## α-cristobalite SiO$_{2}$(101) slab bearing 4.9 single silanols (≡Si-OH) per square nanometer of surface, band of the antisymmetric N-H stretch of weakly hydrogen-bonded NH2 bonded to N (one mode per cell) at the reacting site after the step O-MoCl4* + N2H4 → O-MoCl3(NHNH2)* + HCl (earlier: MoCl5 binds at O-H and loses Cl as HCl), 1.6 nm² surface cell
r²SCAN+rVV10 results
remark: such values missed their lab check in r2SCAN+rVV10; the product may have lower forms; rough for a hydrogen-bonded group
anharmonic wavenumber (Morse estimate): 3427 cm-1